Q: What does PBEsol give for the (100) surface of In2Ga3P4As in Imm2 (6.0 Å film)?
A: The specific surface energy is 0.79 J m⁻².

Task: estimate the HSE06 result for the (11-20) surface of V4InC2As in P-6m2 (6.0 Å film) (remark: doubtful: it includes the strain energy of another functional's geometry).
Answer: specific surface energy 2.36 J m⁻²

Task: estimate the PBEsol result for the (110) face of chalcopyrite BeGeAs$_{2}$ (11.4 Å slab).
Answer: specific surface energy 0.94 J m⁻²

Q: What does PET-OMat-S (machine-learned potential) give for the (0001) face of VW$_{8}$Mo$_{4}$ in No. 166 (11.7 Å slab)?
A: The specific surface energy is 3.21 J m⁻².

Task: estimate the LDA result for the (010) face of Au$_{3}$GeSb in No. 2 (18.7 Å slab) (remark: doubtful: it includes the strain energy of another functional's geometry).
Answer: specific surface energy 0.73 J m⁻²

Q: What does PET-OMAD-S+D3(BJ) (machine-learned potential) give for the (100) face of GaAl$_{2}$PSb$_{2}$ in No. 44 (4.2 Å slab)?
A: The specific surface energy is 0.79 J m⁻².

Q: What does optB88-vdW give for the (010) face of ordered Sc$_{0.2}$In$_{0.8}$N in No. 8 (7.0 Å slab) (remark: doubtful: it includes the strain energy of another functional's geometry)?
A: The specific surface energy is 1.61 J m⁻².

Task: estimate the PBEsol result for the (010) face of Y$_{3}$Co$_{2}$Sn$_{3}$ in No. 12 (8.6 Å slab).
Answer: specific surface energy 1.58 J m⁻²

Q: What does LDA give for the (11-20) surface of TiCoSi4 in R-3m (5.4 Å film) (remark: doubtful: it includes the strain energy of another functional's geometry)?
A: The specific surface energy is 2.01 J m⁻².

Q: What does SevenNet-0 (machine-learned potential) give for the (010) face of TaPt$_{5}$ in No. 12 (7.8 Å slab)?
A: The specific surface energy is 1.82 J m⁻².

Q: What does PBEsol give for the (101) face of Ti$_{5}$Mn$_{4}$Fe in No. 123 (5.8 Å slab) (remark: doubtful)?
A: The specific surface energy is 2.75 J m⁻².

Q: What does PET-MAD-S 1.6 (machine-learned potential) give for the (100) face of AuCu$_{3}$ in No. 139 (7.4 Å slab)?
A: The specific surface energy is 1.54 J m⁻².

Q: What does r2SCAN give for the (100) surface of ScCoBN in P4/nmm (6.6 Å film)?
A: The specific surface energy is 2.58 J m⁻².

Task: estimate the PET-MAD-S 1.6+D3(BJ) (machine-learned potential) result for the (110) face of TaIrZn$_{2}$ in No. 216 (10.9 Å slab).
Answer: specific surface energy 2.13 J m⁻²

Task: estimate the PBEsol result for the (100) face of CaLa$_{2}$Ni$_{2}$ in No. 65 (8.3 Å slab).
Answer: specific surface energy 0.85 J m⁻²

Q: What does MACE-MPA-0 (machine-learned potential) give for the (11-20) face of Zr$_{3}$NbC$_{2}$N$_{2}$ in No. 166 (6.4 Å slab)?
A: The specific surface energy is 2.62 J m⁻².

Q: What does HSE12 give for the (010) face of Y$_{7}$Pt$_{2}$Se$_{2}$ in No. 44 (22.6 Å slab) (remark: doubtful: it includes the strain energy of another functional's geometry)?
A: The specific surface energy is 1.50 J m⁻².

Q: What does PBEsol give for the (110) face of Rh$_{8}$Co in No. 139 (11.3 Å slab) (remark: not the ground state)?
A: The specific surface energy is 2.76 J m⁻².

Task: estimate the MS1 result for the (010) face of TaV$_{5}$C$_{6}$ in No. 12 (8.9 Å slab) (remark: doubtful: it includes the strain energy of another functional's geometry).
Answer: specific surface energy 3.05 J m⁻²

Task: estimate the PET-MAD-S 1.6 (machine-learned potential) result for the (100) face of NbWMo$_{4}$ in No. 35 (4.7 Å slab).
Answer: specific surface energy 3.43 J m⁻²

Task: estimate the mBEEF result for the (0001) face of Rh$_{7}$Pt$_{2}$ in No. 162 (13.2 Å slab) (remark: doubtful: it includes the strain energy of another functional's geometry).
Answer: specific surface energy 2.20 J m⁻²

Task: estimate the HISS result for the (100) face of Cd$_{3}$Zn$_{2}$S$_{2}$Te$_{3}$ in No. 44 (4.3 Å slab) (remark: doubtful: it includes the strain energy of another functional's geometry).
Answer: specific surface energy 0.25 J m⁻²

Q: What does PET-OMat-S (machine-learned potential) give for the (10-11) face of BaFe$_{2}$H$_{6}$ in No. 191 (6.2 Å slab)?
A: The specific surface energy is 0.54 J m⁻².

Q: What does rMS-RPBEl give for the (110) surface of TiTaWAl in F-43m (9.0 Å film) (remark: doubtful: it includes the strain energy of another functional's geometry)?
A: The specific surface energy is 2.27 J m⁻².

Q: What does r2SCAN give for the (10-10) surface of Pd3In in P63/mmc (9.8 Å film)?
A: The specific surface energy is 1.24 J m⁻².

Task: estimate the r2SCAN result for the (100) surface of D022 NbAl3 in I4/mmm (5.7 Å film).
Answer: specific surface energy 2.19 J m⁻²

Q: What does r2SCAN give for the (110) face of Mg$_{3}$HfNi$_{4}$ in No. 123 (4.3 Å slab)?
A: The specific surface energy is 1.34 J m⁻².

Q: What does PBEsol give for the (010) face of Hf$_{2}$TiMoSi$_{2}$ in No. 11 (10.5 Å slab)?
A: The specific surface energy is 2.65 J m⁻².

Q: What does HSE06 give for the (11-20) face of BaRhAg$_{2}$In$_{4}$ in No. 166 (4.6 Å slab) (remark: doubtful: it includes the strain energy of another functional's geometry)?
A: The specific surface energy is 0.67 J m⁻².

Q: What does PBEsol give for the (001) surface of KAl2NbO6 in C2/c (5.7 Å film)?
A: The specific surface energy is 0.51 J m⁻².

Q: What does SevenNet-0 (machine-learned potential) give for the (110) surface of Ti4MoNi in P4/mmm (4.4 Å film)?
A: The specific surface energy is 1.93 J m⁻².

Q: What does PBEsol give for the (010) surface of Ba2RuO2Se2 in C2/m (10.0 Å film)?
A: The specific surface energy is 0.72 J m⁻².